Computed values

- LaGa3Ge (Cmcm, No. 63): r²SCAN unscreened Drude plasma energy 5.01 eV, smallest principal value of unscreened ħω_p 4.48 eV, energy of the lowest plasmon mode 13.39 eV, localised surface plasmon Q factor (−ε1/ε2) for 633 nm light 0.44, solar-weighted absorptance of an optically thick sample 31 %, visible light transmittance of a 10 nm film 17 %